At the rev-vdW-DF2 level, an ordered monolayer of the amine C12H27N (R-NH2 → RNH2*, R = dodecyl) on bare Mo(110) (4.09 molecules per nm², 2 per cell) (remark: this kind of calculation missed its lab check) shows a monolayer thickness (from the uncoated surface's top atom to the molecules', not counting H) of 12.8 Å.
According to rev-vdW-DF2, an ordered monolayer of the alkyne C6H10 (R-C≡CH → RCC* + ½ H2, R = butyl) on pristine Cu(100) (4.51 molecules/nm², 2 per cell) (remark: this kind of calculation missed its lab check) has a monolayer thickness (from the uncoated surface's top atom to the molecules', not counting H) of 6.0 Å.
At the rev-vdW-DF2 level, an ordered monolayer of the alcohol C18H38O (R-OH → RO* + H*, R = octadecyl, H* on a surface anion) on pristine m-HfO<sub>2</sub>(-111) (4.58 molecules/nm², 2 per cell) (remark: this kind of calculation missed its lab check; protons moved, so the layer isn't quite the equation's product) shows a monolayer thickness (from the uncoated surface's top atom to the molecules', not counting H) of 18.4 Å.
According to rev-vdW-DF2, an ordered monolayer of the phosphonic acid C8H19O3P (R-PO(OH)2 → RPO3H* + H*, R = octyl, H* on a surface anion) on alpha-phase Al<sub>2</sub>O<sub>3</sub> with a clean exposed (0001) plane (3.41 molecules/nm², 2 per cell) (remark: this kind of calculation missed its lab check; protons moved, so the layer isn't quite the equation's product; includes a rearrangement of the surface) has a monolayer thickness (from the uncoated surface's top atom to the molecules', not counting H) of 10.2 Å.